Computed values

We ran transition-state theory on optB88-vdW//r2SCAN+rVV10 on tricarbonyl(trimethylenemethane)ruthenium adsorbed on a full inhibitor layer of octylphosphonic acid (bound by OctPO3H2 + NH2* → PC8H18O3* + NH3; 4.3 per nm²), less one molecule per cell, on amorphous Si3N4 with 4.3 NH2 and 4.3 NH per nm² (1.16 nm² cell) (remark: not checked against measurements; energies may be too low, as the slab itself rearranged; one patch of a glass that a learned potential made; the reference layer relaxed to a lower form; the slab has a lower form; with estimated vibrations) and found that its Arrhenius activation energy of molecular desorption (250 °C) is 0.83 eV, its log10 of the rate constant of molecular desorption in s⁻¹ (150 °C) is 7.7, its log10 of the rate constant of molecular desorption in s⁻¹ (250 °C) is 9.6 and its log10 of the rate constant of molecular desorption in s⁻¹ (350 °C) is 10.8.

We ran transition-state theory on rev-vdW-DF2//r2SCAN+rVV10 on bis(ethylcyclopentadienyl)ruthenium adsorbed on a full inhibitor layer of aniline (bound by aniline → C6H6N* + ½ H2; 3.9 per nm²), less one molecule per cell, on bare copper(100) (1.01 nm² periodic slab model) (remark: not checked against measurements; crowded by its periodic images; with estimated vibrations) and found that its Arrhenius activation energy of molecular desorption (250 °C) is 0.68 eV, its log10 of the rate constant of molecular desorption in s⁻¹ (150 °C) is 10.1, its log10 of the rate constant of molecular desorption in s⁻¹ (250 °C) is 11.7 and its log10 of the rate constant of molecular desorption in s⁻¹ (350 °C) is 12.7.

We ran r2SCAN+rVV10 on the reaction Cl* + PH2(tBu) → PH(tBu)* + HCl (PH2(tBu) = (tert-butyl)phosphine) on (2×1)-reconstructed Si₀.₅Ge₀.₅(100) with each dimer atom capped by one Cl (1.22 nm² periodic slab model) (remark: one random arrangement of the alloy) and found that its H-Cl distance at the transition state (a bond that the reaction forms) is 1.30 Å, its P-Ge distance at the transition state (a bond that the reaction forms) is 2.33 Å, its H-P distance at the transition state (a bond that the reaction breaks) is 2.57 Å, its Cl-Ge distance at the transition state (a bond that the reaction breaks) is 3.69 Å, its lower bound on the transition state's imaginary frequency is 266 cm-1 and its zero-point correction to the transition-state energy (relative to the separated reactants) is 0.00 eV.

We ran transition-state theory on rev-vdW-DF2//r2SCAN+rVV10 on the reaction [C6H6N]* + Ru(tmm)(CO)3 → [C6H6N]Ru(tmm)(CO)2* + CO (Ru(tmm)(CO)3 = tricarbonyl(trimethylenemethane)ruthenium) at a full inhibitor layer of aniline (bound by aniline → C6H6N* + ½ H2; 3.0 per nm²), less one molecule per cell, on bare rhodium(111) (10 Pa gas pressure, 0.99 nm² cell) (remark: not checked against measurements; from a constrained structure, not a true saddle; its electronic state is in doubt; r2SCAN+rVV10's magnetism here may be an artefact; the product can fall back, so it assumes a further step that takes 1 s; with estimated vibrations) and found that its log10 of the net rate per site in s⁻¹, ignoring competing reactions (150 °C) is 0.5, its log10 of the net rate per site in s⁻¹, ignoring competing reactions (250 °C) is -0.9 and its log10 of the net rate per site in s⁻¹, ignoring competing reactions (350 °C) is -2.3.

We ran optB88-vdW//r2SCAN+rVV10 on the reaction Ru(PhEt)(Et-chd) → Ru(PhEt)* + Et-chd (Ru(PhEt)(Et-chd) = (1-ethyl-1,4-cyclohexadiene)(ethylbenzene)ruthenium) on a-SiO₂ substrate with 4.1 Si-CH₃ sites per square nanometre (1.45 nm² periodic slab model) (remark: not checked against measurements; may include the release of crowding strain; one patch of a glass that a learned potential made; the slab may have a lower form) and found that its reaction energy (from the separated reactants to the separated products) is 2.39 eV.

When the reaction Hf(MeCp)2Me2 → Hf(MeCp)2Me* + Me* (Hf(MeCp)2Me2 = dimethylbis(methylcyclopentadienyl)hafnium) on pristine (100) surface of TiN (1.78 nm² periodic slab model) is calculated with RPBE//r2SCAN+rVV10 (remark: r2SCAN+rVV10 missed its lab check on barriers; from a constrained structure, not a true saddle; its electronic state is in doubt), the activation barrier (from the adsorbed state) is 1.62 eV and the transition-state energy (relative to the separated reactants) is 2.21 eV.

We ran optB88-vdW//r2SCAN+rVV10 on the reaction O-H* + MoO2(acac)2 → O-MoO(OH)(acac)2* (MoO2(acac)2 = bis(acetylacetonato)dioxomolybdenum) on Cu native-oxide surrogate, Cu₂O(100) with 5.6 bridging OH per square nanometer (1.43 nm² periodic slab model) (remark: r2SCAN+rVV10 missed its lab check on barriers; a higher saddle may lie on the way; an unconfirmed saddle) and found that its transition-state energy (relative to the separated reactants) is -0.23 eV.

When Hf(NO3)4 adsorbed on a full inhibitor layer of (dimethylamino)trimethylsilane (bound by SiMe3(NMe2) + H* → SiC3H9* + C2H7N; 2.5 per nm²) on amorphous HfO₂ surface with an OH density of 6.7 nm⁻² (1.19 nm² periodic slab model) is calculated with transition-state theory on optB88-vdW//r2SCAN+rVV10 (remark: not checked against measurements; it binds more strongly between the inhibitors; one patch of a glass that a learned potential made; rates may be too high at low temperature; with estimated vibrations), the Arrhenius activation energy of molecular desorption (250 °C) is 0.74 eV, the log10 of the rate constant of molecular desorption in s⁻¹ (150 °C) is 8.8, the log10 of the rate constant of molecular desorption in s⁻¹ (250 °C) is 10.5 and the log10 of the rate constant of molecular desorption in s⁻¹ (350 °C) is 11.6.

When the reaction MoCl5 → MoCl4* + Cl* (opening one of the surface's Si-Si bonds) on H-passivated Si(110) with a single H bonded to every outermost Si atom (10 Pa gas pressure, 1.25 nm² cell) is calculated with transition-state theory on HSE06-D3(BJ)//r2SCAN+rVV10 (remark: r2SCAN+rVV10 missed its lab check on sticking probabilities; a higher saddle may lie on the way; a spin crossing wasn't calculated; its electronic state is in doubt; other bonds change too; with estimated vibrations), the log10 of the rate constant of the reaction from the adsorbed state in s⁻¹ (250 °C) is 1.3.

When H2 adsorbed on a full inhibitor layer of acetylacetone (enol) (bound by Hacac → C5H7O2* + ½ H2; 2.4 per nm²) on bare Pt(111) (1.67 nm² cell) is calculated with r2SCAN+rVV10, the change in the cell's dipole moment on adsorption (positive if its positive end points outward) is 0.00 e Å, the change in work function on adsorption is 0.00 eV, the zero-point correction to the adsorption energy is 0.03 eV and the harmonic entropy of adsorption (250 °C, 1 bar) is -59 J/(mol K).

When the reaction Si(OH)(OtBu)3 → Si(OH)(OtBu)2* + OtBu* (Si(OH)(OtBu)3 = tris(tert-butoxy)(hydroxy)silane) at a full inhibitor layer of butanethiol (bound by BuSH → C4H9S* + ½ H2; 5.9 per nm²) on bare molybdenum(110) (10 Pa gas pressure, 1.54 nm² cell) is calculated with transition-state theory on r2SCAN+rVV10 (remark: not checked against measurements; a structure isn't fully relaxed; a surface atom is drawn up, over an unknown barrier; from a constrained structure, not a true saddle; the final products' energy is unknown; with estimated vibrations), the log10 of the net rate per site in s⁻¹, ignoring competing reactions (150 °C) is -121.4, the log10 of the net rate per site in s⁻¹, ignoring competing reactions (250 °C) is -98.9 and the log10 of the net rate per site in s⁻¹, ignoring competing reactions (350 °C) is -83.7.

We ran r2SCAN+rVV10 on the reaction Ru(acac)2(CO)2 → Ru(acac)2(CO)* + CO (Ru(acac)2(CO)2 = bis(acetylacetonato)dicarbonylruthenium) on amorphous Al₂O₃ surface with an OH density of 7.2 nm⁻² (2.22 nm² periodic slab model) (remark: this method missed its lab check on barriers; a higher saddle may lie on the way; an unconfirmed saddle; one patch of a glass that a learned potential made; the slab has a lower form) and found that its activation barrier (from the adsorbed state) is 2.09 eV and its transition-state energy (relative to the separated reactants) is 0.61 eV.

We ran optB88-vdW//r2SCAN+rVV10 on the reaction [C2H6N]* + MoO2Br2 → Br* + [C2H6N]MoO2Br* at a full inhibitor layer of bis(dimethylamino)dimethylsilane (bound by SiMe2(NMe2)2 → SiC4H12N* + C2H6N*; 1.3 per nm²) on bare tungsten(110) (1.48 nm² periodic slab model) (remark: not checked against measurements) and found that its transition-state energy (relative to the separated reactants) is -3.25 eV, its reaction energy (from the separated reactants to the adsorbed products) is -3.98 eV and its reaction energy (from the separated reactants to the separated products) is -0.55 eV.

We ran r2SCAN+rVV10 on H2 adsorbed on amorphous TiO2 with 4.1 OH per nm², carrying the product of O-H* + Mo(MeCp)(CO)2(NO) → O-Mo(CO)2(NO)* + MeCpH (1.46 nm² cell) (remark: one patch of a glass that a learned potential made) and found that its change in the cell's dipole moment on adsorption (positive if its positive end points outward) is 0.04 e Å.

When the reaction C4H9S* → C4H9* + S* at a full inhibitor layer of butanethiol (bound by BuSH → C4H9S* + ½ H2; 6.5 per nm²) on pristine (110) surface of NiAl (0.92 nm² periodic slab model) is calculated with transition-state theory on rev-vdW-DF2//r2SCAN+rVV10 (remark: r2SCAN+rVV10 missed its lab check on layers' densities and losses; the product can fall back, so it assumes a further step that takes 1 s; the products may lie far above their lowest places; with estimated vibrations), the log10 of the net rate per site in s⁻¹, ignoring competing reactions (150 °C) is -6.4, the log10 of the net rate per site in s⁻¹, ignoring competing reactions (250 °C) is -5.3, the log10 of the net rate per site in s⁻¹, ignoring competing reactions (350 °C) is -4.5 and the log10 of the net rate per site in s⁻¹, ignoring competing reactions (450 °C) is -3.9.

We ran rev-vdW-DF2//r2SCAN+rVV10 on the reaction Hf(NMe2)4 → C8H23HfN4* + H* (by C-H scission; Hf(NMe2)4 = tetrakis(dimethylamido)hafnium) at a full inhibitor layer of benzenethiol (bound by PhSH → C6H5S* + ½ H2; 1.9 per nm²) on bare ruthenium(0001) (1.57 nm² periodic slab model) (remark: not checked against measurements; the inhibitors move aside, over an unknown barrier) and found that its transition-state energy (relative to the separated reactants) is 0.04 eV, its activation barrier (from the adsorbed state) is 0.76 eV, its shift of the transition-state energy by the inhibitor (inhibited less uninhibited surface, each at its best site) is 2.87 eV and its reaction energy (from the separated reactants to the adsorbed products) is -0.24 eV.

We ran r2SCAN+rVV10 on tricarbonyl(trimethylenemethane)ruthenium adsorbed on a full inhibitor layer of (dimethylamino)trimethylsilane (bound by SiMe3(NMe2) + H* → SiC3H9* + C2H7N; 2.8 per nm²) on hydroxylated wurtzite ZnO(0001), with 5.6 bridging OH per nm² (1.44 nm² cell) (remark: not checked against measurements; the polar slab has an unscreened field) and found that its molecular adsorption energy (negative if bound) is -0.38 eV.

When HfCl4 adsorbed on a full inhibitor layer of bis(dimethylamino)dimethylsilane (bound by SiMe2(NMe2)2 + H* → SiC4H12N* + C2H7N; 2.0 per nm²) on a-MoO₃ surface (4.1 OH nm⁻²) representing the native oxide of molybdenum (1.46 nm² periodic slab model) is calculated with transition-state theory on HSE06-D3(BJ)//r2SCAN+rVV10 (remark: not checked against measurements; one patch of a glass that a learned potential made; with estimated vibrations), the Arrhenius activation energy of molecular desorption (250 °C) is 0.92 eV, the log10 of the rate constant of molecular desorption in s⁻¹ (150 °C) is 6.8, the log10 of the rate constant of molecular desorption in s⁻¹ (250 °C) is 9.0 and the log10 of the rate constant of molecular desorption in s⁻¹ (350 °C) is 10.4.

We ran rev-vdW-DF2//r2SCAN+rVV10 on the reaction [C6H6N]* + Ru(tmm)(CO)3 → [C6H6N]Ru(tmm)(CO)2* + CO (Ru(tmm)(CO)3 = tricarbonyl(trimethylenemethane)ruthenium) at a full inhibitor layer of aniline (bound by aniline + OH* → C6H6N* + H2O; 4.3 per nm²), less one molecule per cell, on amorphous InGaZnO₄ surface with an OH density of 6.9 nm⁻² (1.16 nm² periodic slab model) (remark: not checked against measurements; a higher saddle may lie on the way; a spectator ligand has slipped on or left its metal; one patch of a glass that a learned potential made; the slab has a lower form) and found that its transition-state energy (relative to the separated reactants) is 2.69 eV and its activation barrier (from the adsorbed state) is 3.26 eV.

We ran optB88-vdW//r2SCAN+rVV10 on the reaction RuCpEt(CO)2 → Ru(C5H5)(CO)2* + Et* (RuCpEt(CO)2 = dicarbonyl(cyclopentadienyl)(ethyl)ruthenium) on wurtzite CoO(0001) with 5.7 bridging OH per nm² (a model of cobalt's native oxide) (1.40 nm² cell) (remark: not checked against measurements; this method nearly closes the oxide's gap) and found that its reaction energy (from the separated reactants to the adsorbed products) is -0.12 eV.

We ran transition-state theory on rev-vdW-DF2//r2SCAN+rVV10 on tricarbonyl(2,3-dimethylbutadiene)ruthenium adsorbed on hydroxylated rutile SnO₂(110), with 4.7 terminal OH and 4.7 bridging OH per nm² (1.29 nm² periodic slab model) (remark: not checked against measurements; sensitive to the slab's thickness) and found that its log10 of the rate constant of molecular desorption in s⁻¹ (150 °C) is 12.6.

We ran r2SCAN+rVV10 on the reaction CoCp(CO)2 → Co(C5H5)(CO)* + CO* (CoCp(CO)2 = dicarbonyl(cyclopentadienyl)cobalt) at a full inhibitor layer of aniline (bound by aniline → C6H6N* + ½ H2; 2.0 per nm²) on bare cobalt(0001) (1.47 nm² periodic slab model) (remark: not checked against measurements; the inhibitors move aside, over an unknown barrier) and found that its reaction energy (from the separated reactants to the adsorbed products) is -2.35 eV.

We ran transition-state theory on optB88-vdW//r2SCAN+rVV10 on tetrakis(tert-butoxo)hafnium adsorbed on amorphous Si2N2O with 1.7 NH2, 3.4 OH and 3.4 NH per nm² (1.18 nm² cell, gas at 10 Pa) (remark: not checked against measurements; a lower, reacted state exists; crowded by its periodic images; one patch of a glass that a learned potential made; the slab has a lower form) and found that its log10 of the equilibrium fractional coverage by the intact molecule, ignoring reactions (250 °C) is -4.0.